DFT results

Ni3AgIn2 (space group P-6m2), Si substituting for In (6-fold site), 1 in 12 | PBEsol | substitution energy -0.5 eV
paratellurite (tellurium dioxide), iridium on the tellurium site, 1 of 8 replaced | PBEsol | substitution energy 2.6 eV
SnMnAg2S4 (space group I-4, No. 82), aluminum on the tin site, 1 of 4 replaced | optPBE-vdW (remark: doubtful: it includes the strain energy of another functional's geometry) | substitution energy -1.6 eV
Ba4Ge2O (space group P21/m), Sn substituting for Ge (site 1 of 2), 1 in 8 | r²SCAN+SOC (remark: doubtful: it includes the strain energy of another functional's geometry) | substitution energy -0.3 eV
Pt3Cu8 (space group C2/m), Co substituting for Pt (next to 11 Cu and 1 Pt), 1 in 9 | MACE-MPA-0 (machine-learned potential) | substitution energy 1.1 eV
Cu4Ti3 (space group I4/mmm, No. 139), magnesium on the titanium site (10-fold site), 1 of 15 replaced | SevenNet-0 (machine-learned potential) | substitution energy 0.2 eV
ruthenium dinitride (space group Pnnm, No. 58), nickel on the ruthenium site, 1 of 8 replaced | optPBE-vdW | substitution energy 0.1 eV
TaSiTe (space group P4/nmm, No. 129), bromine on the tellurium site, 1 of 8 replaced | r²SCAN+rVV10 | substitution energy 0.1 eV
Al4N3P (space group Pm, No. 6), silicon on the nitrogen site (site 2 of 3), 1 of 12 replaced | r2SCAN (remark: doubtful) | substitution energy 6.1 eV
AuVTi2 (space group P42/mmc, No. 131), manganese on the titanium site, 1 of 16 replaced | PBEsol | substitution energy 0.6 eV
Cu2SiS3 (space group Cmc21, No. 36), antimony on the copper site, 1 of 12 replaced | MACE-MPA-0 (machine-learned potential) | substitution energy 2.4 eV
PtBaSi3 (space group I4mm, No. 107), gold on the platinum site, 1 of 5 replaced | HSE06 (remark: doubtful: it includes the strain energy of another functional's geometry) | substitution energy 1.5 eV
InNa5S4 (space group P21/m, No. 11), aluminum on the indium site, 1 of 4 replaced | MACE-MPA-0 (machine-learned potential) | substitution energy -1.4 eV
pentavanadium octasulfide (space group C2/m, No. 12), magnesium on the vanadium site (site 1 of 3), 1 of 10 replaced | r2SCAN (remark: doubtful) | substitution energy 0.0 eV
C15 V2Ta (space group Fd-3m, No. 227), niobium on the vanadium site, 1 of 16 replaced | PET-OMat-S (machine-learned potential) | substitution energy 0.5 eV
V2Nb2C3 (space group R3m, No. 160), manganese on the niobium site (6-fold site), 1 of 8 replaced | r2SCAN | substitution energy 2.5 eV
Zn2PBr (space group P-4m2, No. 115), selenium on the bromine site, 1 of 8 replaced | PBEsol+D3 (remark: doubtful: it includes the strain energy of another functional's geometry) | substitution energy 1.1 eV
Ag3AsO4 (space group P-43n), Cu substituting for As, 1 in 4 | BEEF-vdW (remark: doubtful: it includes the strain energy of another functional's geometry) | substitution energy 5.6 eV
MoIr3O8 (space group R-3), F substituting for O (next to 3 Ir), 1 in 16 | PBEsol | substitution energy 0.6 eV
Cu3FeHf4 (space group Pmmm, No. 47), palladium on the copper site (next to 4 Cu, 2 Fe and 8 Hf), 1 of 12 replaced | HSE06 (remark: doubtful: the cells may differ in a second way, such as a distortion that only some of them made, so their differences needn't come from the stated change) | substitution energy -1.5 eV
Gd2GeO5 (space group P21/c, No. 14), tungsten on the germanium site, 1 of 4 replaced | OFR2 (remark: doubtful: it includes the strain energy of another functional's geometry) | substitution energy 1.2 eV
titanium nitride, platinum on the titanium site, 1 of 27 replaced | HSE06 | substitution energy 7.9 eV
AgPdF4 (space group C2/c, No. 15), oxygen on the fluorine site (2-fold site), 1 of 16 replaced | OFR2 (remark: doubtful: it includes the strain energy of another functional's geometry) | substitution energy 1.1 eV
ZrHfCN (space group P3m1, No. 156), chlorine on the nitrogen site (site 1 of 3), 1 of 9 replaced | PBEsol | substitution energy 3.6 eV